Computed values

Within PET-OMAD-S (machine-learned potential), tetragonal rutile tin dioxide is found to have a B_0 of 182 GPa. Measurements on it find a bulk modulus of 212.31 GPa (rutile, 298 K, adiabatic, Hill average from single-crystal constants, ultrasonic pulse). CrTiSiC3 (P3m1) (on the lattice of WTiSiC3) was studied in HISS, where its highest spin magnetic moment among all atomic sites equals 2.353 μB. Ti3WCN (Imm2) was studied in MACE-MPA-0 (machine-learned potential), where its lowest ω_opt(Γ) (< 0 if imaginary) equals 101.9 1/cm. NbAuAl2 (P4/mmm) was studied in GGA-PBEsol, where its B_0 equals 155 GPa. Within RS-DDH+SOC, silver lanthanum molybdate (I-4) (at 15 GPa) is found to have a calculated E_g of 3.52 eV. Within MS-PBEl, ZrNbSi2 (P21/m) is found to have a V/N of 16.4 Å³ per atom. ZnTiO3 (Pnma) was studied in HSE06+BSE, where its index of refraction n at a wavelength of 589 nm accounting for electron-hole attraction equals 2.608. AlIn3P3As (Pm) was studied in WC, where its calculated E_g equals 0.70 eV. InGa4P2As3 (R3m) was studied in HSE, where its calculated E_g equals 1.38 eV. Within WC, PdNiAuIn (Pmmm) (biaxial ε_∥ = -2%, (001) plane) is found to have a DOS near E_F (about ±0.2 eV) of 0.286 states/eV per atom. Mg3ZnO4 (P4/nmm) (-1.5% biaxial strain in the (001) plane) was studied in r²SCAN, where its V/N equals 9.2 Å³ per atom. ZrVGa (P4/nmm) was studied in HSE, where its lowest ω_opt(Γ) (< 0 if imaginary) equals 108.3 1/cm. Ba2HfZrO6 (Fm-3m) was studied in BEEF-vdW, where its calculated E_g equals 3.44 eV. PtCu5 (P2/m) was studied in HSE, where its V/N equals 12.5 Å³ per atom. V3Ga (Pm-3n) (on the lattice of Nb3Ga) was studied in GGA-PBEsol, where its lowest ω_opt(Γ) (< 0 if imaginary) equals -132.8 1/cm. Ta2AgPdAl2 (C2/m) was studied in PBEsol+DMFT, where its calculated E_g equals 0.00 eV. Ba2Cu (P-3m1) was studied in r²SCAN, where its DOS near E_F (about ±0.2 eV) equals 0.896 states/eV per atom, its average v_F equals 3.943 10⁵ m/s, its ħω_p (directional average) equals 2.996 eV, its unscreened plasma energy in the basal plane equals 2.940 eV, its intraband plasma energy for polarisation parallel to the c axis equals 3.105 eV and its ρ × λ (directional average) equals 24.16 10⁻¹⁶ Ω m². Within vdW-DF2, Sn5S2Te3 (Cm) (biaxial ε_∥ = +2%, (001) plane) (remark: doubtful: it relaxed to a cell whose proportions differ from the given one's by over 8%) is found to have an E(ε) − E(0) of 2.547 meV atom⁻¹ and a mean in-plane stress (negative in compression) of 0.596 GPa. Within r²SCAN, mercury peroxide (Pa-3) (remark: doubtful) is found to have a minimum first-shell distance around O of 1.460 Å and a maximum first-shell O–neighbour separation r_max of 1.460 Å. Within GGA-PBEsol, NaZrS2 (R-3m) is found to have a ρ_0λ within the basal plane of 12.46 10⁻¹⁶ Ω m² and a ρλ along the c-axis of 149.7 10⁻¹⁶ Ω m². TaCu2In (Fm-3m) (lattice fixed to that of TaOs2In) was studied in OFR2, where its DOS near E_F (about ±0.2 eV) equals 0.493 states/eV per atom and its average v_F equals 3.647 10⁵ m/s. Mn3Te4 (R-3m) was studied in PET-OMat-S (machine-learned potential) (remark: doubtful: it includes the strain energy of another functional's geometry), where its enthalpy of formation equals -0.15 eV per atom. Within r²SCAN, Y3Pd2Cu (P4/mmm) is found to have a density ρ of 7.083 g cm⁻³, an average distance from each atom to its closest neighbor of 3.013 Å, a lattice parameter along the a axis of 3.499 Å, a unit-cell parameter c of 10.40 Å and an average nearest-neighbor distance at the 14-coordinate Cu site of 3.217 Å. MgGa2Se3Te (P1) (uniaxial [010] strain of -0.75%) was studied in r²SCAN, where its E(ε) − E(0) equals 0.163 meV atom⁻¹ and its tension-positive uniaxial stress equals -0.255 GPa.